Simulation summary

[r²SCAN on HSE06 geometries] o-HfO₂ (Pca2₁, No. 29), La_Hf defect, charge 0, spin 1/2, about C1 symmetry, nucleus: O with 3 Hf at 2.04 to 2.14 Å, 4.55 Å from the atom with the most spin (remark: a lower, rearranged state exists; the electron may be partly the host's own): ¹⁷O nuclear quadrupole coupling e²Qq/h = 1.34 MHz, site spin magnetisation (Voronoi-cell integration) = 0.027 electrons